Computed values

interstitial H in non-crystalline In-Ga oxide of metal ratio In:Ga = 3:1, 180-atom sample no. 5, Fermi level at the conduction band minimum, against ½H2 | DFT-r2SCAN (remark: a learned potential made the glass; not checked against measurements; the trap may ionise in a larger cell) | defect formation energy at the lowest-energy site (q = -1, OH beside two trapped electrons) 0.43 eV
oxygen vacancy (V_O) in amorphous InGaZnO4 quenched at 3 K/ps, 168-atom sample no. 2, Fermi level at the conduction band minimum, against ½O2 | HSE06 (relaxed in HSE06) (remark: a learned potential made the glass; not checked against measurements) | formation energy E^f[X^q] of the lowest-energy site, q = +2 2.34 eV | formation energy E^f[X^q] of the lowest-energy site, q = 0 2.80 eV
interstitial H in amorphous In-Ga-Zn oxide (In:Ga:Zn = 2:2:1), 168-atom sample no. 4, Fermi level at the conduction band minimum, against ½H2 | HISS (remark: a learned potential made the glass; not checked against measurements) | formation energy E^f[X^q] of the lowest-energy site, q = +1 -0.30 eV | formation energy E_f at the most favorable site for charge -1, with the -1 state restricted to the hydride 0.13 eV
interstitial H in amorphous Ga-Zn oxide (Ga:Zn = 1:5), 150-atom sample no. 5, Fermi level at the conduction band minimum, against ½H2 | HISS (remark: a learned potential made the glass; not checked against measurements; includes a lasting rearrangement of the glass) | defect formation energy at the lowest-energy site (q = -1, OH beside two trapped electrons) -0.07 eV
O vacancy in amorphous In–Ga–Zn–O with a cation ratio In:Ga:Zn of 1:1:2, 162-atom sample no. 8, Fermi level at the conduction band minimum, against ½O2 | HISS (remark: a learned potential made the glass; not checked against measurements) | formation energy E^f[X^q] of the lowest-energy site, q = +2 3.55 eV | formation energy E^f[X^q] of the lowest-energy site, q = 0 2.85 eV
O vacancy in amorphous In–Ga–Zn–O with a cation ratio In:Ga:Zn of 3:1:2, mean over samples, Fermi level at the conduction band minimum, against ½O2 | DFT-HSE06 (remark: a learned potential made the glass; not checked against measurements) | formation energy E^f[X^q] of the lowest-energy site, q = +2 1.49 eV | formation energy E^f[X^q] of the lowest-energy site, q = 0 2.34 eV
interstitial H in non-crystalline In-Zn oxide of metal ratio In:Zn = 1:2, 156-atom sample no. 1, Fermi level at the conduction band minimum, against ½H2 | DFT-HSE06 (remark: a learned potential made the glass; not checked against measurements) | formation energy E^f[X^q] of the lowest-energy site, q = +1 -1.12 eV | formation energy E_f at the most favorable site for charge -1, with the -1 state restricted to the hydride 0.96 eV
an O vacancy in amorphous In2O3, 180-atom sample no. 7, Fermi level at the conduction band minimum, against ½O2 | HSE06 (relaxed in HSE06) (remark: a learned potential made the glass; not checked against measurements) | formation energy E^f[X^q] of the lowest-energy site, q = +2 1.16 eV | formation energy E^f[X^q] of the lowest-energy site, q = 0 1.84 eV
O vacancy in amorphous In–Ga–Zn–O with a cation ratio In:Ga:Zn of 4:1:1, 174-atom sample no. 5, Fermi level at the conduction band minimum, against ½O2 | DFT-HSE06 (remark: a learned potential made the glass; not checked against measurements; corrected for the glass's own relaxation) | formation energy E^f[X^q] of the lowest-energy site, q = +2 1.59 eV
O vacancy in amorphous In–Ga–Zn–O with a cation ratio In:Ga:Zn of 2:3:1, 174-atom sample no. 7, Fermi level at the conduction band minimum, against ½O2 | HSE06 (relaxed in HSE06) (remark: a learned potential made the glass; not checked against measurements) | formation energy E^f[X^q] of the lowest-energy site, q = +2 2.12 eV | formation energy E^f[X^q] of the lowest-energy site, q = 0 2.54 eV
an O vacancy in amorphous In-Ga-Zn oxide (In:Ga:Zn = 1:3:2), 168-atom sample no. 2, Fermi level at the conduction band minimum, against ½O2 | DFT-r2SCAN (remark: a learned potential made the glass; not checked against measurements) | formation energy E^f[X^q] of the lowest-energy site, q = 0 2.87 eV
interstitial H in amorphous In-Ga-Zn oxide (In:Ga:Zn = 1:1:4), 156-atom sample no. 6, Fermi level at the conduction band minimum, against ½H2 | HSE06 (relaxed in HSE06) (remark: a learned potential made the glass; not checked against measurements) | formation energy E^f[X^q] of the lowest-energy site, q = +1 -0.96 eV | formation energy E_f at the most favorable site for charge -1, with the -1 state restricted to the hydride 0.61 eV | defect formation energy at the lowest-energy site (q = -1, OH beside two trapped electrons) 0.40 eV
O vacancy in amorphous In–Ga–Zn–O with a cation ratio In:Ga:Zn of 2:1:1, 171-atom sample no. 5, Fermi level at the conduction band minimum, against ½O2 | HSE06 (relaxed in HSE06) (remark: a learned potential made the glass; not checked against measurements) | formation energy E^f[X^q] of the lowest-energy site, q = 0 1.78 eV
interstitial H in amorphous In-Ga oxide (In:Ga = 2:1), 180-atom sample no. 5, Fermi level at the conduction band minimum, against ½H2 | HISS (remark: a learned potential made the glass; not checked against measurements; includes a lasting rearrangement of the glass) | defect formation energy at the lowest-energy site (q = -1, OH beside two trapped electrons) 0.37 eV
amorphous indium gallium zinc oxide (In:Ga:Zn = 3:2:1 in atomic ratio) with interstitial hydrogen, 174-atom sample no. 5, Fermi level at the conduction band minimum, against ½H2 | DD-PBE0 (remark: a learned potential made the glass; not checked against measurements) | formation energy E^f[X^q] of the lowest-energy site, q = +1 -0.52 eV | formation energy E_f at the most favorable site for charge -1, with the -1 state restricted to the hydride 0.64 eV
interstitial H in amorphous In-Ga-Zn oxide (In:Ga:Zn = 1:3:6), 154-atom sample no. 8, Fermi level at the conduction band minimum, against ½H2 | DD-PBE0 (remark: a learned potential made the glass; not checked against measurements) | formation energy E^f[X^q] of the lowest-energy site, q = +1 -0.41 eV | formation energy E_f at the most favorable site for charge -1, with the -1 state restricted to the hydride -0.01 eV
interstitial H in non-crystalline In-Zn oxide of metal ratio In:Zn = 1:1, 162-atom sample no. 4, Fermi level at the conduction band minimum, against ½H2 | DFT-HSE06 (remark: a learned potential made the glass; not checked against measurements; includes a lasting rearrangement of the glass) | defect formation energy at the lowest-energy site (q = -1, OH beside two trapped electrons) -0.09 eV
missing oxygen atom in amorphous In-Ga oxide with an In-to-Ga atomic ratio of 1:1, 180-atom sample no. 1, Fermi level at the conduction band minimum, against ½O2 | DD-PBE0 (remark: a learned potential made the glass; not checked against measurements) | formation energy E^f[X^q] of the lowest-energy site, q = 0 2.24 eV
missing oxygen atom in amorphous Ga-Zn oxide with an Ga-to-Zn atomic ratio of 5:1, 174-atom sample no. 1, Fermi level at the conduction band minimum, against ½O2 | HISS (remark: a learned potential made the glass; not checked against measurements; corrected for the glass's own relaxation) | formation energy E^f[X^q] of the lowest-energy site, q = +2 4.13 eV
missing oxygen atom in amorphous In-Ga oxide with an In-to-Ga atomic ratio of 1:5, 180-atom sample no. 8, Fermi level at the conduction band minimum, against ½O2 | DD-PBE0 (remark: a learned potential made the glass; not checked against measurements) | formation energy E^f[X^q] of the lowest-energy site, q = +2 3.61 eV | formation energy E^f[X^q] of the lowest-energy site, q = 0 2.84 eV
interstitial H in non-crystalline In-Zn oxide of metal ratio In:Zn = 2:1, 168-atom sample no. 8, Fermi level at the conduction band minimum, against ½H2 | DD-PBE0 (remark: a learned potential made the glass; not checked against measurements; corrected for the glass's own relaxation) | formation energy E^f[X^q] of the lowest-energy site, q = +1 -1.29 eV
interstitial H in non-crystalline Ga-Zn oxide of metal ratio Ga:Zn = 1:2, mean over samples, Fermi level at the conduction band minimum, against ½H2 | HSE06 (relaxed in HSE06) (remark: a learned potential made the glass; not checked against measurements) | formation energy E^f[X^q] of the lowest-energy site, q = +1 -0.71 eV | formation energy E_f at the most favorable site for charge -1, with the -1 state restricted to the hydride 0.08 eV
missing oxygen atom in amorphous In-Ga oxide with an In-to-Ga atomic ratio of 1:2, mean over samples, Fermi level at the conduction band minimum, against ½O2 | HISS (remark: a learned potential made the glass; not checked against measurements) | formation energy E^f[X^q] of the lowest-energy site, q = +2 3.16 eV | formation energy E^f[X^q] of the lowest-energy site, q = 0 2.90 eV
interstitial H in non-crystalline Ga-Zn oxide of metal ratio Ga:Zn = 1:1, 162-atom sample no. 2, Fermi level at the conduction band minimum, against ½H2 | DFT-r2SCAN (remark: a learned potential made the glass; not checked against measurements; corrected for the glass's own relaxation) | formation energy E^f[X^q] of the lowest-energy site, q = +1 -0.64 eV
an O vacancy in amorphous In-Zn oxide (In:Zn = 1:5), 150-atom sample no. 3, Fermi level at the conduction band minimum, against ½O2 | DFT-HSE06 (remark: a learned potential made the glass; not checked against measurements) | formation energy E^f[X^q] of the lowest-energy site, q = 0 2.66 eV
missing oxygen atom in amorphous Ga-Zn oxide with an Ga-to-Zn atomic ratio of 2:1, 168-atom sample no. 6, Fermi level at the conduction band minimum, against ½O2 | HSE06 (relaxed in HSE06) (remark: a learned potential made the glass; not checked against measurements) | formation energy E^f[X^q] of the lowest-energy site, q = +2 3.93 eV
an O vacancy in amorphous In-Ga-Zn oxide (In:Ga:Zn = 1:2:1), 171-atom sample no. 7, Fermi level at the conduction band minimum, against ½O2 | HISS (remark: a learned potential made the glass; not checked against measurements) | formation energy E^f[X^q] of the lowest-energy site, q = +2 2.97 eV | formation energy E^f[X^q] of the lowest-energy site, q = 0 2.60 eV
oxygen vacancy in amorphous Ga2O3, mean over samples, Fermi level at the conduction band minimum, against ½O2 | DD-PBE0 (remark: a learned potential made the glass; not checked against measurements) | formation energy E^f[X^q] of the lowest-energy site, q = +2 4.58 eV | formation energy E^f[X^q] of the lowest-energy site, q = 0 2.94 eV
amorphous indium tin zinc oxide (In:Sn:Zn = 3:1:2 in atomic ratio) with interstitial hydrogen, 145-atom sample no. 1, Fermi level at the conduction band minimum, against ½H2 | DFT-r2SCAN (remark: a learned potential made the glass; not checked against measurements; the trap may ionise in a larger cell; includes a lasting rearrangement of the glass) | defect formation energy at the lowest-energy site (q = -1, OH beside two trapped electrons) 0.10 eV